First-principles data

We ran r2SCAN on Zr3NiRhAuZn3 (space group P-6, no. 174) and found that its Zr 4d projected DOS at the Fermi level (states/eV per Zr atom) is 0.84, its Ni 3d projected DOS at the Fermi level (states/eV per Ni atom) is 0.39, its Rh 4d projected DOS at the Fermi level (states/eV per Rh atom) is 0.21, its Au 5d projected DOS at the Fermi level (states/eV per Au atom) is 0.061 and its Zn 3d projected DOS at the Fermi level (states/eV per Zn atom) is 0.008. When CoSn3(PO4)4 (space group Pm) is calculated with r²SCAN+U, the average QTAIM charge of Co is 1.52 e, the average QTAIM charge of Sn is 2.33 e, the average QTAIM charge of P is 3.86 e and the average QTAIM charge of O is -1.50 e. We ran r²SCAN+rVV10 on C4H4CuN2O4Re (space group P21/c, no. 14) and found that its E_above_hull is 218 meV per atom, its crystal binding energy relative to isolated atoms is 5.11 eV per atom, its ρ is 3.54 g cm⁻³ and its formation enthalpy with spin-orbit coupling is -0.528 eV per atom. We ran r2SCAN on TbNiGa4 (space group Cmcm, no. 63) and found that its volume is 16.8 A^3/atom. We ran r2SCAN on HfPdAg (space group Cmcm) and found that its incompressibility is 154 GPa. When SrAgCrF6 (space group P21/c, no. 14) is calculated with r²SCAN+U shifted to the HSE06 gap, the direct absorption edge (α = 1 μm⁻¹) is 5.38 eV, the theoretical absorption onset relative to the band gap is 0.31 eV, the direct absorption edge (α = 10 μm⁻¹) is 6.52 eV, the 589 nm absorption coefficient due to k-conserving transitions is 0.00 per μm and the ideal solar cell efficiency for a 0.5 μm thick absorber with direct absorption only is 0.0 %. When CaAgGe (space group Imm2, no. 44) is calculated with r2SCAN, the zz component of the Ag electric-field-gradient tensor in its principal axis system is 16.8 ×10²¹ V/m², the asymmetry parameter of the electric field gradient at Ag is 0.08, the zz component of the Ge electric-field-gradient tensor in its principal axis system is 10.5 ×10²¹ V/m², the asymmetry parameter of the electric field gradient at Ge is 0.00, the modulus of the germanium nuclear quadrupole coupling e²Qq/h is 49.6 MHz and the highest-frequency Ge NQR line is 8.26 MHz. When thulium nitrate (space group P21/c, no. 14) is calculated with r²SCAN+rVV10, the volume is 11.8 A^3/atom. We ran r2SCAN on Zr6NiP2 (space group P-62m, no. 189) and found that its Zr 4d orbital occupancy per atom is 3.1, its occupied Zr 4d band centre relative to EF is -1.80 eV, its Ni 3d orbital occupancy per atom is 8.7, its occupied Ni 3d band centre relative to EF is -2.70 eV, its P 3p orbital occupancy per atom is 3.8 and its occupied P 3p band centre relative to EF is -3.85 eV. When RbPaVO4 (space group Imma, no. 74) is calculated with r²SCAN+U shifted to the HSE06 gap, the zero-frequency electronic refractive index is 1.96, the ε∞ is 3.82, the refractive index at a wavelength of 589 nm is 2.03, the zero-frequency electronic birefringence Δn(0) is 0.138, the birefringence at 589 nm is 0.166 and the direct absorption edge (α = 1 μm⁻¹) is 2.75 eV. We ran r²SCAN+U on NiP2TeO8 (space group P21/m, no. 11) and found that its maximum local spin magnetic moment μ_spin within a sphere is 1.71 μ_B. When Mg4CuAg3 (space group P4/mmm, no. 123) is calculated with r2SCAN, the Cu 3d orbital occupancy per atom is 9.9, the occupied Cu 3d band centre relative to EF is -3.08 eV, the Ag 4d orbital occupancy per atom is 9.9 and the occupied Ag 4d band centre relative to EF is -5.42 eV. When SrEuI4 (space group P2/m, no. 10) is calculated with HSE06, the theoretical minimum direct energy gap is 3.20 eV and the theoretical band-gap energy (incl. SOC) is 2.91 eV. We ran r2SCAN on Ca4Ta2O9 (space group P21/c, no. 14) and found that its average QTAIM charge of Ca is 1.60 e, its average QTAIM charge of Ta is 2.98 e and its average QTAIM charge of O is -1.37 e. When Hf2Fe5GeB2 (space group P4/mbm, no. 127) is calculated with r2SCAN, the magnetic moment is 0.25 μB/atom. When DyCoGa5 (space group P4/mmm, no. 123) is calculated with r2SCAN, the real permittivity ε′ at 633 nm is 8.2 and the imaginary permittivity ε″ at 633 nm is 23.